{"formula": "interstitial boron at the metastable variant of the coincidence interface of θ-phase CuAl2(001) with Al termination and TaN(0001) with the WC structure and N termination", "case": "solute coverage 1 atom per 1.08 nm², 3:15 coincidence cell, 15° rotation, TaN strained 0.1% and -3.7%", "xc": "RPBE", "remark": "not checked against measurements; an idealized interface, with no sites tried inside the TaN; the clean interface may be only metastable; a lower structure may exist", "interstitial segregation energy from bulk CuAl2 at the lowest-energy segregation site (negative if exothermic) [eV]": -0.48}